Relaxed structures from a DFT study of P on Si's site at the C core of the basal 90° Shockley partial in SiC (P63mc)

They can include metastable forms and reference structures, such as a clean host or a free molecule. Learned potentials proposed many of the starting structures, and made any amorphous part.

The defect in the dipole's cell (C448PSi447, charge +1), relaxed in r2SCAN:
896
Lattice="19.5304 -20.1947 -1.4829 17.7455 20.1947 1.5496 0 0 12.3107" pbc="T T T"
Si 5.326 -2.245 -0.093
C 19.104 -17.97 -0.037
Si 20.899 -17.344 -0.036
C 20.983 -15.452 -0.012
C 15.689 -15.425 -0.016
Si 17.462 -14.802 -0.01
Si 22.774 -14.826 -0.004
C 17.499 -12.908 0.012
C 22.814 -12.922 0.023
Si 15.736 -12.277 0.013
Si 21.041 -12.286 0.02
Si 26.388 -12.314 0.046
C 10.428 -10.415 0.022
C 15.735 -10.397 0.032
C 21.051 -10.391 0.04
Si 13.963 -9.781 0.031
Si 19.272 -9.76 0.04
Si 24.619 -9.747 0.049
C 8.647 -7.952 0.002
C 13.94 -7.901 0.05
Si 10.42 -7.362 0.035
C 31.813 -5.317 0.026
Si 6.934 -4.875 -0.027
Si 28.179 -4.575 0.036
C 7.04 -2.971 -0.031
C 33.738 -2.812 -0.01
C 28.169 -2.602 0
Si 31.968 -2.15 -0.025
C 26.399 -10.397 0.052
C 19.249 -7.864 0.06
C 24.615 -7.831 0.065
C 29.973 -7.825 0.051
Si 15.697 -7.26 0.059
Si 21.022 -7.231 0.066
Si 26.399 -7.177 0.066
C 10.41 -5.505 0.059
C 15.642 -5.375 0.084
C 20.966 -5.339 0.088
C 26.383 -5.256 0.081
Si 12.142 -4.825 0.083
Si 17.392 -4.728 0.09
Si 22.736 -4.693 0.095
C 12.075 -2.938 0.138
C 17.274 -2.835 0.115
C 22.618 -2.799 0.125
Si 10.326 -2.407 0.135
Si 15.481 -2.219 0.125
Si 20.791 -2.187 0.12
Si 26.224 -2.075 0.132
C 20.574 -0.304 0.139
Si 18.769 0.323 0.129
C 15.252 -0.334 0.153
Si 13.429 0.281 0.197
Si 24.045 0.369 0.196
C 25.84 -0.22 0.3
C 9.879 -0.591 0.47
C 8.295 -0.614 1.108
C 29.622 -0.195 1.301
C 4.436 -2.874 1.445
P 7.901 -2.402 1.434
Si 2.707 -2.212 1.448
C 2.932 -0.318 1.41
Si 4.752 0.3 1.365
Si 31.412 0.386 1.423
C 4.937 2.184 1.429
Si 6.774 2.768 1.44
Si 18.244 -17.333 1.505
C 23.657 -15.472 1.531
C 18.328 -15.442 1.526
Si 14.832 -14.777 1.526
Si 20.109 -14.812 1.531
C 14.856 -12.894 1.548
Si 13.091 -12.273 1.549
Si 7.766 -7.367 1.536
C 7.779 -5.505 1.518
C 31 -2.759 1.528
Si 34.67 -2.185 1.523
Si 29.208 -2.051 1.499
C 34.882 -0.292 1.486
Si 36.683 0.334 1.498
C 31.586 2.275 1.496
Si 33.36 2.881 1.509
Si 28.166 3.02 1.524
C 6.82 4.672 1.495
C 28.178 4.869 1.539
Si 29.948 5.45 1.537
Si 10.429 10.439 1.544
C 15.8 12.31 1.529
C 21.1 12.284 1.533
Si 17.583 12.931 1.526
Si 22.869 12.882 1.533
Si 12.241 12.975 1.527
C 17.645 14.824 1.504
C 22.91 14.766 1.511
Si 14.099 15.485 1.501
Si 19.433 15.451 1.498
C 19.557 17.349 1.467
Si 17.81 17.996 1.467
C 20.151 -12.913 1.555
C 25.488 -12.947 1.577
Si 18.382 -12.283 1.555
Si 23.712 -12.294 1.567
C 13.087 -10.405 1.566
C 18.388 -10.394 1.575
C 23.725 -10.39 1.584
Si 11.313 -9.809 1.564
Si 16.613 -9.766 1.575
Si 21.942 -9.755 1.583
Si 27.291 -9.747 1.594
C 11.301 -7.944 1.574
C 16.587 -7.875 1.595
C 21.927 -7.851 1.602
C 27.296 -7.819 1.601
Si 13.055 -7.301 1.591
Si 18.352 -7.243 1.602
Si 23.706 -7.209 1.607
Si 29.079 -7.17 1.589
C 13.018 -5.425 1.618
C 18.293 -5.355 1.625
C 23.664 -5.311 1.628
C 29.093 -5.236 1.576
Si 9.535 -4.938 1.595
Si 14.754 -4.754 1.628
Si 20.053 -4.714 1.631
Si 30.924 -4.66 1.562
Si 25.445 -4.645 1.631
C 9.503 -3.077 1.649
C 10.511 2.082 1.649
C 21.248 2.229 1.646
C 26.43 2.39 1.638
Si 12.308 2.772 1.648
Si 17.701 2.838 1.64
Si 22.986 2.876 1.645
C 12.236 4.671 1.605
C 17.614 4.726 1.611
C 22.92 4.761 1.61
Si 8.626 5.287 1.562
Si 14.022 5.333 1.604
Si 19.379 5.365 1.607
Si 24.663 5.43 1.595
C 8.636 7.217 1.555
C 13.991 7.239 1.579
C 19.339 7.258 1.583
C 24.642 7.301 1.576
C 29.954 7.32 1.557
Si 12.204 7.865 1.57
Si 17.558 7.879 1.578
Si 22.868 7.892 1.578
Si 28.18 7.919 1.561
C 12.206 9.778 1.55
C 17.55 9.771 1.556
C 22.855 9.766 1.561
Si 15.775 10.407 1.55
Si 21.087 10.395 1.555
Si 26.397 10.376 1.563
C 14.647 -2.86 1.661
C 19.931 -2.821 1.656
C 25.35 -2.746 1.668
Si 12.87 -2.258 1.68
Si 18.124 -2.201 1.656
Si 23.485 -2.157 1.669
C 17.917 -0.316 1.67
C 23.217 -0.279 1.721
Si 16.106 0.31 1.682
Si 21.417 0.338 1.682
C 15.937 2.202 1.65
C 12.573 -0.377 1.762
Si 10.711 0.189 1.895
Si 26.622 0.544 1.882
Si 7.467 0.212 2.773
Si 28.832 0.548 2.805
C 7.036 -2.953 2.936
C 5.613 -0.357 2.877
C 19.104 -17.97 3.041
Si 20.899 -17.344 3.042
Si 6.937 -4.865 3.033
Si 5.321 -2.241 2.963
C 32.238 -0.263 2.975
Si 2.07 0.323 2.958
Si 34.036 0.349 3.02
C 7.684 2.098 2.966
C 2.241 2.213 2.981
C 34.206 2.239 3.046
C 29.008 2.395 3.041
Si 4.052 2.829 2.977
Si 30.767 2.943 3.043
Si 5.929 5.333 3.035
C 14.977 14.841 3.044
C 20.29 14.808 3.043
Si 22.064 15.42 3.039
Si 16.778 15.465 3.039
C 16.898 17.363 3.012
C 20.984 -15.452 3.066
C 15.689 -15.425 3.062
Si 17.462 -14.802 3.068
Si 22.775 -14.826 3.074
C 17.499 -12.908 3.09
C 22.814 -12.922 3.1
Si 15.736 -12.277 3.091
Si 21.041 -12.286 3.098
Si 26.388 -12.314 3.124
C 10.428 -10.415 3.1
C 15.735 -10.397 3.11
C 21.051 -10.391 3.117
C 26.399 -10.397 3.13
Si 13.963 -9.781 3.109
Si 19.272 -9.76 3.118
Si 24.619 -9.747 3.127
C 8.648 -7.951 3.082
C 13.94 -7.9 3.127
C 19.249 -7.864 3.138
C 24.615 -7.831 3.142
C 29.973 -7.825 3.129
Si 10.42 -7.359 3.112
Si 15.697 -7.26 3.137
Si 21.022 -7.231 3.144
Si 26.399 -7.177 3.144
C 10.408 -5.5 3.132
C 31.813 -5.317 3.104
Si 28.179 -4.575 3.113
C 33.738 -2.812 3.068
C 28.169 -2.602 3.078
Si 31.968 -2.15 3.053
Si 9.547 2.694 3.141
C 9.527 4.623 3.119
C 14.935 4.71 3.149
C 25.545 4.832 3.135
C 30.812 4.816 3.071
Si 11.321 5.298 3.134
Si 16.71 5.354 3.145
Si 22.03 5.381 3.145
Si 27.3 5.465 3.089
C 11.31 7.219 3.111
C 16.67 7.252 3.12
C 21.995 7.268 3.121
C 27.294 7.327 3.098
Si 9.53 7.866 3.095
Si 14.884 7.873 3.114
Si 20.219 7.883 3.118
Si 25.519 7.91 3.111
C 9.536 9.788 3.083
C 14.882 9.772 3.093
C 20.207 9.768 3.097
C 25.51 9.774 3.104
Si 13.104 10.417 3.086
Si 18.437 10.403 3.091
Si 23.736 10.381 3.097
C 13.127 12.328 3.069
C 18.458 12.3 3.069
C 23.738 12.258 3.077
Si 14.919 12.944 3.064
Si 20.232 12.916 3.067
C 15.642 -5.375 3.162
C 20.966 -5.339 3.166
C 26.383 -5.256 3.158
Si 12.14 -4.822 3.158
Si 17.392 -4.728 3.168
Si 22.736 -4.693 3.173
C 12.068 -2.934 3.198
C 17.274 -2.835 3.192
C 22.618 -2.799 3.203
Si 10.317 -2.393 3.245
Si 15.481 -2.218 3.201
Si 20.791 -2.187 3.197
Si 26.224 -2.075 3.21
C 15.251 -0.334 3.229
C 20.574 -0.304 3.217
Si 18.769 0.323 3.207
C 13.244 2.171 3.199
C 18.604 2.215 3.183
C 23.866 2.26 3.19
Si 15.021 2.819 3.184
Si 20.356 2.851 3.18
Si 25.569 2.97 3.174
C 20.275 4.738 3.151
Si 13.428 0.281 3.276
Si 24.045 0.369 3.273
C 25.84 -0.22 3.378
C 9.889 -0.568 3.531
C 8.306 -0.555 4.184
C 29.622 -0.195 4.379
Si 4.751 0.299 4.449
C 4.453 -2.876 4.516
Si 7.899 -2.379 4.523
Si 2.716 -2.213 4.524
C 2.932 -0.319 4.488
Si 31.412 0.386 4.5
C 4.937 2.184 4.508
Si 6.775 2.77 4.519
C 19.558 17.349 4.545
Si 17.81 17.996 4.546
C 18.008 19.891 4.519
Si 18.244 -17.333 4.583
C 23.657 -15.472 4.609
C 18.328 -15.442 4.603
Si 14.832 -14.777 4.604
Si 20.109 -14.812 4.609
C 14.856 -12.894 4.626
C 20.151 -12.914 4.632
Si 13.091 -12.273 4.627
Si 18.382 -12.283 4.633
Si 23.712 -12.295 4.645
C 13.087 -10.405 4.644
Si 11.313 -9.807 4.641
Si 7.765 -7.352 4.612
C 7.778 -5.486 4.591
Si 30.924 -4.66 4.64
C 31 -2.759 4.606
Si 34.67 -2.185 4.601
Si 29.209 -2.051 4.577
C 34.882 -0.292 4.564
Si 36.683 0.334 4.576
C 31.587 2.275 4.574
Si 33.36 2.881 4.587
Si 28.166 3.02 4.602
C 6.82 4.674 4.572
C 28.178 4.869 4.617
Si 8.627 5.288 4.639
Si 29.948 5.45 4.615
C 8.636 7.218 4.633
C 29.953 7.32 4.635
Si 12.204 7.865 4.647
Si 28.18 7.92 4.639
C 12.206 9.778 4.628
C 17.55 9.771 4.634
C 22.856 9.767 4.639
Si 10.429 10.439 4.621
Si 15.775 10.407 4.628
Si 21.088 10.396 4.633
Si 26.397 10.376 4.642
C 15.8 12.31 4.607
C 21.101 12.286 4.61
Si 17.583 12.931 4.604
Si 22.871 12.884 4.611
Si 12.241 12.975 4.605
C 17.645 14.824 4.581
C 22.912 14.771 4.585
Si 14.099 15.485 4.579
Si 19.433 15.451 4.577
C 25.488 -12.947 4.655
C 18.388 -10.394 4.652
C 23.725 -10.39 4.661
Si 16.613 -9.766 4.653
Si 21.942 -9.755 4.661
Si 27.291 -9.747 4.672
C 11.3 -7.942 4.651
C 16.587 -7.875 4.673
C 21.927 -7.851 4.679
C 27.296 -7.819 4.679
Si 13.054 -7.299 4.668
Si 18.352 -7.243 4.68
Si 23.706 -7.209 4.685
Si 29.079 -7.17 4.667
C 13.015 -5.423 4.693
C 18.293 -5.355 4.702
C 23.664 -5.311 4.705
C 29.093 -5.236 4.654
Si 9.543 -4.918 4.678
Si 14.751 -4.753 4.704
Si 20.053 -4.714 4.709
Si 25.445 -4.645 4.708
C 9.555 -3.086 4.741
C 14.644 -2.86 4.735
C 19.931 -2.821 4.733
C 25.35 -2.746 4.746
Si 18.124 -2.201 4.733
Si 23.485 -2.157 4.747
C 17.917 -0.316 4.747
C 10.509 2.085 4.727
C 15.937 2.202 4.728
C 21.248 2.229 4.724
C 26.43 2.39 4.715
Si 12.306 2.772 4.726
Si 17.701 2.837 4.718
Si 22.986 2.876 4.723
C 12.236 4.672 4.682
C 17.614 4.726 4.689
C 22.92 4.761 4.688
Si 14.021 5.333 4.681
Si 19.379 5.365 4.685
Si 24.663 5.43 4.673
C 13.991 7.239 4.656
C 19.338 7.258 4.66
C 24.642 7.302 4.654
Si 17.558 7.879 4.656
Si 22.868 7.892 4.656
Si 12.863 -2.259 4.756
C 12.572 -0.378 4.84
C 23.217 -0.279 4.798
Si 16.106 0.309 4.76
Si 21.417 0.338 4.76
Si 10.706 0.19 4.972
Si 26.622 0.544 4.96
Si 7.486 0.214 5.835
Si 28.833 0.548 5.882
C 5.619 -0.358 5.954
Si 2.071 0.322 6.037
C 7.684 2.105 6.048
C 19.104 -17.971 6.119
Si 20.9 -17.345 6.12
C 20.984 -15.452 6.144
C 15.689 -15.425 6.139
Si 17.462 -14.802 6.145
Si 6.931 -4.854 6.12
C 7.009 -2.979 6.059
C 33.738 -2.812 6.146
Si 5.331 -2.249 6.052
Si 31.968 -2.15 6.131
C 32.239 -0.263 6.053
Si 34.036 0.349 6.098
C 2.241 2.212 6.059
C 34.206 2.239 6.124
C 29.008 2.395 6.119
Si 4.053 2.829 6.056
Si 30.767 2.943 6.12
C 30.812 4.817 6.148
Si 5.929 5.333 6.113
C 13.127 12.329 6.147
C 18.458 12.3 6.146
Si 14.919 12.944 6.142
Si 20.233 12.917 6.145
C 14.977 14.841 6.121
C 20.292 14.808 6.119
Si 22.07 15.42 6.117
Si 16.778 15.465 6.117
C 16.898 17.363 6.09
Si 22.775 -14.826 6.152
C 17.499 -12.908 6.167
C 22.815 -12.922 6.178
Si 15.736 -12.277 6.168
Si 21.041 -12.286 6.176
Si 26.389 -12.314 6.202
C 10.427 -10.414 6.177
C 15.735 -10.396 6.187
C 21.052 -10.391 6.195
C 26.399 -10.398 6.208
Si 13.963 -9.78 6.187
Si 19.272 -9.76 6.196
Si 24.619 -9.748 6.205
C 8.646 -7.948 6.157
C 13.939 -7.9 6.204
C 19.249 -7.864 6.215
C 24.615 -7.831 6.22
C 29.973 -7.825 6.207
Si 10.419 -7.358 6.19
Si 15.696 -7.26 6.214
Si 21.022 -7.231 6.221
Si 26.399 -7.177 6.222
C 10.41 -5.507 6.213
C 15.641 -5.375 6.239
C 20.966 -5.339 6.243
C 26.383 -5.256 6.236
C 31.813 -5.317 6.181
Si 12.139 -4.82 6.238
Si 17.391 -4.728 6.245
Si 28.179 -4.575 6.191
C 28.169 -2.602 6.156
Si 9.545 2.696 6.218
C 9.528 4.626 6.197
C 14.935 4.71 6.226
C 20.274 4.737 6.228
C 25.545 4.832 6.213
Si 11.321 5.298 6.211
Si 16.71 5.353 6.222
Si 22.03 5.381 6.222
Si 27.3 5.465 6.167
C 11.31 7.22 6.188
C 16.67 7.252 6.198
C 21.995 7.268 6.199
C 27.294 7.327 6.176
Si 9.53 7.866 6.173
Si 14.884 7.873 6.192
Si 20.219 7.883 6.196
Si 25.519 7.911 6.189
C 9.536 9.788 6.161
C 14.882 9.772 6.17
C 20.207 9.768 6.175
C 25.51 9.774 6.182
Si 13.104 10.417 6.164
Si 18.437 10.403 6.169
Si 23.737 10.384 6.175
C 23.739 12.261 6.155
Si 22.736 -4.693 6.251
C 12.081 -2.934 6.285
C 17.272 -2.835 6.269
C 22.618 -2.799 6.281
Si 10.323 -2.405 6.314
Si 15.479 -2.219 6.278
Si 20.791 -2.187 6.275
Si 26.224 -2.075 6.287
C 15.251 -0.334 6.307
C 20.573 -0.304 6.294
Si 18.768 0.323 6.285
C 13.244 2.17 6.277
C 18.604 2.215 6.261
C 23.866 2.26 6.268
Si 15.02 2.819 6.261
Si 20.356 2.851 6.258
Si 25.569 2.97 6.252
Si 13.427 0.279 6.352
Si 24.045 0.369 6.351
C 25.84 -0.22 6.456
C 9.894 -0.574 6.608
C 8.307 -0.559 7.259
C 29.622 -0.195 7.456
Si 4.756 0.296 7.522
C 4.441 -2.876 7.602
Si 7.89 -2.39 7.595
Si 2.715 -2.213 7.605
C 2.933 -0.319 7.566
C 34.882 -0.292 7.642
Si 31.412 0.386 7.578
C 4.938 2.184 7.586
Si 6.776 2.771 7.596
C 19.562 17.349 7.621
Si 17.814 17.995 7.622
C 18.009 19.891 7.597
Si 18.244 -17.333 7.66
C 23.657 -15.473 7.688
C 18.328 -15.442 7.681
Si 14.832 -14.777 7.682
Si 20.109 -14.812 7.686
C 14.856 -12.894 7.703
C 20.151 -12.913 7.71
C 25.489 -12.948 7.734
Si 13.091 -12.273 7.705
Si 18.382 -12.283 7.71
Si 23.712 -12.295 7.723
C 13.087 -10.405 7.721
C 18.388 -10.394 7.73
C 23.725 -10.39 7.739
Si 11.313 -9.808 7.719
Si 16.613 -9.765 7.73
Si 21.942 -9.755 7.738
Si 27.291 -9.747 7.75
C 11.3 -7.944 7.729
Si 7.764 -7.352 7.691
Si 13.054 -7.3 7.746
Si 29.079 -7.17 7.745
C 7.778 -5.492 7.673
C 29.093 -5.236 7.731
Si 30.924 -4.66 7.717
C 31 -2.759 7.683
Si 34.672 -2.186 7.678
Si 29.209 -2.051 7.654
Si 36.684 0.333 7.654
C 31.587 2.275 7.651
Si 33.36 2.882 7.665
Si 28.166 3.02 7.679
C 6.82 4.675 7.651
C 28.178 4.869 7.695
Si 8.627 5.288 7.717
Si 29.948 5.45 7.692
C 8.636 7.218 7.711
C 13.991 7.239 7.734
C 19.338 7.258 7.738
C 24.642 7.302 7.732
C 29.953 7.321 7.713
Si 12.204 7.865 7.725
Si 17.558 7.879 7.733
Si 22.868 7.893 7.733
Si 28.179 7.921 7.716
C 12.206 9.778 7.706
C 17.55 9.771 7.711
C 22.856 9.767 7.716
Si 10.429 10.439 7.699
Si 15.776 10.407 7.706
Si 21.087 10.395 7.71
Si 26.396 10.38 7.719
C 15.8 12.31 7.684
C 21.099 12.284 7.688
Si 17.584 12.931 7.681
Si 22.869 12.884 7.689
Si 12.242 12.975 7.683
C 17.646 14.824 7.659
C 22.908 14.764 7.664
Si 14.099 15.485 7.657
Si 19.435 15.451 7.654
C 16.586 -7.875 7.75
C 21.927 -7.851 7.757
C 27.296 -7.819 7.757
Si 18.351 -7.243 7.757
Si 23.706 -7.209 7.762
C 13.017 -5.424 7.772
C 18.292 -5.355 7.78
C 23.664 -5.311 7.783
Si 9.541 -4.92 7.754
Si 14.752 -4.753 7.783
Si 20.052 -4.714 7.786
Si 25.445 -4.645 7.786
C 9.554 -3.088 7.819
C 14.648 -2.86 7.816
C 19.93 -2.821 7.811
C 25.35 -2.746 7.824
Si 12.869 -2.26 7.835
Si 18.123 -2.202 7.811
Si 23.485 -2.157 7.824
C 17.916 -0.317 7.825
Si 16.105 0.309 7.837
Si 21.417 0.338 7.837
C 10.509 2.084 7.805
C 15.936 2.201 7.805
C 21.248 2.229 7.801
C 26.43 2.39 7.793
Si 12.305 2.771 7.803
Si 17.701 2.837 7.796
Si 22.986 2.876 7.8
C 12.236 4.672 7.76
C 17.613 4.726 7.767
C 22.92 4.761 7.765
Si 14.021 5.332 7.759
Si 19.379 5.365 7.762
Si 24.663 5.43 7.751
C 12.574 -0.378 7.919
C 23.217 -0.279 7.876
Si 10.708 0.189 8.044
Si 26.622 0.544 8.037
Si 7.489 0.21 8.903
C 5.621 -0.36 9.031
Si 28.832 0.548 8.96
Si 5.332 -2.251 9.128
C 32.239 -0.263 9.131
Si 2.072 0.321 9.114
C 7.685 2.102 9.126
C 2.242 2.212 9.137
Si 4.054 2.827 9.133
C 19.104 -17.97 9.196
Si 20.899 -17.344 9.197
C 20.984 -15.452 9.222
C 15.689 -15.425 9.217
Si 17.462 -14.802 9.223
Si 22.775 -14.826 9.229
C 17.499 -12.908 9.245
Si 15.736 -12.277 9.246
C 8.646 -7.949 9.236
Si 6.93 -4.857 9.197
C 7.01 -2.981 9.156
C 33.738 -2.812 9.223
C 28.169 -2.602 9.233
Si 31.968 -2.15 9.208
Si 34.036 0.349 9.175
C 34.206 2.239 9.201
C 29.008 2.395 9.196
Si 30.767 2.943 9.198
C 30.812 4.817 9.226
Si 5.93 5.331 9.192
Si 27.3 5.466 9.245
C 9.536 9.788 9.239
C 14.882 9.772 9.248
Si 13.104 10.417 9.242
Si 18.437 10.403 9.247
C 13.127 12.329 9.224
C 18.457 12.299 9.224
C 23.738 12.26 9.232
Si 14.92 12.944 9.22
Si 20.232 12.916 9.222
C 14.978 14.841 9.199
C 20.29 14.807 9.198
Si 22.068 15.42 9.194
Si 16.779 15.465 9.194
C 16.901 17.363 9.168
C 22.814 -12.922 9.256
Si 21.041 -12.286 9.253
Si 26.389 -12.314 9.28
C 10.427 -10.414 9.255
C 15.735 -10.396 9.265
C 21.051 -10.391 9.273
C 26.399 -10.398 9.285
Si 13.963 -9.78 9.264
Si 19.272 -9.76 9.273
Si 24.619 -9.748 9.282
C 13.939 -7.9 9.282
C 19.249 -7.864 9.293
C 24.615 -7.831 9.298
C 29.973 -7.825 9.284
Si 10.42 -7.36 9.268
Si 15.696 -7.26 9.292
Si 21.022 -7.231 9.299
Si 26.399 -7.177 9.299
C 10.41 -5.508 9.291
C 15.642 -5.375 9.318
C 20.966 -5.339 9.321
C 26.383 -5.256 9.314
C 31.813 -5.317 9.259
Si 12.14 -4.821 9.315
Si 17.391 -4.728 9.323
Si 22.736 -4.693 9.328
Si 28.179 -4.575 9.269
C 17.273 -2.835 9.349
C 18.604 2.215 9.338
C 23.866 2.26 9.346
Si 9.544 2.694 9.295
Si 15.02 2.819 9.339
Si 20.356 2.851 9.335
Si 25.569 2.97 9.33
C 9.528 4.624 9.275
C 14.934 4.709 9.304
C 20.274 4.737 9.306
C 25.545 4.832 9.29
Si 11.321 5.298 9.289
Si 16.71 5.353 9.3
Si 22.03 5.381 9.3
C 11.31 7.219 9.266
C 16.67 7.252 9.276
C 21.995 7.268 9.276
C 27.294 7.328 9.254
Si 9.53 7.866 9.251
Si 14.884 7.873 9.27
Si 20.219 7.882 9.273
Si 25.519 7.912 9.266
C 20.207 9.767 9.252
C 25.51 9.775 9.259
Si 23.736 10.384 9.252
C 12.082 -2.935 9.364
C 22.618 -2.799 9.358
Si 10.323 -2.408 9.381
Si 15.479 -2.219 9.358
Si 20.791 -2.187 9.352
Si 26.224 -2.075 9.365
C 15.251 -0.335 9.386
C 20.573 -0.304 9.372
Si 13.427 0.279 9.43
Si 18.768 0.323 9.362
Si 24.045 0.369 9.429
C 13.244 2.169 9.355
C 25.84 -0.22 9.533
C 9.894 -0.577 9.686
C 8.309 -0.558 10.336
C 29.622 -0.195 10.534
C 2.935 -0.32 10.644
Si 4.756 0.294 10.596
Si 18.244 -17.333 10.738
C 4.455 -2.878 10.688
Si 7.901 -2.385 10.666
Si 2.718 -2.215 10.686
Si 29.209 -2.051 10.732
C 34.882 -0.292 10.719
Si 36.683 0.333 10.731
Si 31.412 0.386 10.656
C 4.939 2.181 10.665
C 31.587 2.275 10.729
Si 6.778 2.762 10.675
Si 33.36 2.882 10.742
C 6.822 4.669 10.731
C 17.646 14.824 10.737
C 22.908 14.763 10.742
Si 14.099 15.485 10.734
Si 19.435 15.45 10.732
C 19.563 17.348 10.703
Si 17.814 17.995 10.702
C 18.01 19.89 10.675
C 23.657 -15.472 10.764
C 18.328 -15.442 10.758
Si 14.832 -14.777 10.759
Si 20.109 -14.812 10.764
C 14.856 -12.894 10.781
C 20.151 -12.913 10.788
C 25.488 -12.948 10.811
Si 13.091 -12.273 10.782
Si 18.382 -12.283 10.788
Si 23.712 -12.295 10.8
C 13.087 -10.405 10.799
C 18.388 -10.394 10.807
C 23.725 -10.39 10.817
Si 11.313 -9.809 10.797
Si 16.613 -9.766 10.808
Si 21.942 -9.755 10.816
Si 27.291 -9.747 10.827
C 11.3 -7.944 10.808
C 16.587 -7.875 10.828
C 21.927 -7.851 10.835
C 27.296 -7.819 10.834
Si 7.764 -7.354 10.769
Si 13.055 -7.301 10.823
Si 18.352 -7.243 10.835
Si 23.706 -7.209 10.84
Si 29.079 -7.17 10.822
C 7.777 -5.489 10.754
C 29.093 -5.236 10.809
Si 9.543 -4.922 10.829
Si 30.924 -4.66 10.795
C 31 -2.759 10.761
Si 34.67 -2.185 10.756
Si 28.166 3.02 10.757
C 12.236 4.671 10.838
C 17.614 4.726 10.844
C 22.92 4.761 10.843
C 28.178 4.869 10.772
Si 8.627 5.287 10.795
Si 14.021 5.332 10.837
Si 19.379 5.365 10.84
Si 24.663 5.43 10.828
Si 29.948 5.45 10.77
C 8.636 7.217 10.789
C 13.991 7.239 10.812
C 19.339 7.258 10.816
C 24.642 7.302 10.809
C 29.953 7.321 10.79
Si 12.204 7.865 10.803
Si 17.558 7.879 10.811
Si 22.868 7.893 10.811
Si 28.179 7.92 10.794
C 12.206 9.778 10.783
C 17.55 9.771 10.789
C 22.856 9.767 10.794
Si 10.429 10.439 10.777
Si 15.776 10.407 10.783
Si 21.087 10.395 10.788
Si 26.396 10.379 10.797
C 15.8 12.31 10.762
C 21.099 12.283 10.765
Si 17.583 12.931 10.759
Si 22.869 12.883 10.765
Si 12.242 12.975 10.761
C 13.017 -5.425 10.851
C 18.293 -5.355 10.858
C 23.664 -5.311 10.861
Si 14.752 -4.754 10.861
Si 20.053 -4.714 10.864
Si 25.445 -4.645 10.864
C 9.556 -3.089 10.894
C 14.646 -2.86 10.896
C 19.931 -2.821 10.889
C 25.35 -2.746 10.901
Si 12.866 -2.262 10.913
Si 18.124 -2.202 10.889
Si 23.485 -2.157 10.902
C 17.917 -0.316 10.903
Si 16.106 0.309 10.915
Si 21.417 0.338 10.915
C 10.508 2.081 10.885
C 15.937 2.202 10.883
C 21.248 2.229 10.879
C 26.43 2.39 10.871
Si 12.306 2.77 10.881
Si 17.701 2.837 10.873
Si 22.986 2.876 10.878
C 12.571 -0.38 11
C 23.217 -0.279 10.954
Si 10.704 0.187 11.12
Si 26.622 0.544 11.115
Si 7.484 0.197 11.976
Si 28.833 0.548 12.038
C 5.622 -0.363 12.11
C 32.238 -0.263 12.208
Si 2.071 0.323 12.19
C 7.689 2.085 12.214
C 2.241 2.212 12.214
Si 4.052 2.829 12.209
C 16.898 17.363 12.245
Si 34.036 0.349 12.253
C 34.206 2.239 12.279
C 29.008 2.395 12.274
Si 30.767 2.943 12.276
C 30.812 4.817 12.303
Si 5.929 5.332 12.268
Si 27.3 5.465 12.322
C 11.31 7.219 12.344
C 27.294 7.327 12.331
Si 9.53 7.866 12.328
Si 14.884 7.873 12.347
Si 25.519 7.911 12.344
C 9.536 9.788 12.316
C 14.882 9.772 12.326
C 20.207 9.768 12.33
C 25.51 9.774 12.337
Si 13.104 10.417 12.319
Si 18.437 10.403 12.324
Si 23.736 10.383 12.33
C 13.127 12.328 12.302
C 18.458 12.299 12.302
C 23.738 12.26 12.311
Si 14.919 12.944 12.297
Si 20.232 12.916 12.299
C 14.977 14.841 12.277
C 20.291 14.807 12.277
Si 22.069 15.418 12.271
Si 16.778 15.465 12.272
C 13.245 2.17 12.432
C 18.604 2.215 12.416
C 23.866 2.26 12.423
Si 9.548 2.693 12.376
Si 15.021 2.819 12.417
Si 20.356 2.851 12.413
Si 25.569 2.97 12.407
C 9.527 4.622 12.353
C 14.935 4.71 12.382
C 20.275 4.738 12.384
C 25.545 4.832 12.368
Si 11.321 5.297 12.367
Si 16.71 5.354 12.378
Si 22.03 5.381 12.378
C 16.67 7.252 12.353
C 21.995 7.268 12.354
Si 20.219 7.882 12.351
C 18.009 19.891 13.752
